Calculated properties

Task: estimate the r2SCAN ΔSCF on r2SCAN+rVV10 geometries result for a surface Mo atom (bonded to 10 Mo, and to C of the adsorbate; level with the adsorbate-free surface's top heavy atom; one of 3 alike) beside the adsorbed product of the step SiMe3* → SiMe2* + Me* (earlier: SiMe3(NMe2) dissociates at its bond to NMe2) on uncovered (110) face of molybdenum (areal coverage of 0.89 per square nanometer) (remark: its lab check passed, but had no case like this; the product may have lower forms).
Answer: Mo 3d5/2 core-level binding energy relative to EF (calibrated against one experimental peak) 227.76 eV, Mo 3d5/2 relative binding energy (substrate line set to zero) -0.14 eV, Mo 3d5/2 CLS in the initial-state approximation, relative to the substrate peak 0.01 eV and final-state component of the Mo 3d5/2 CLS (referenced to the substrate line) -0.15 eV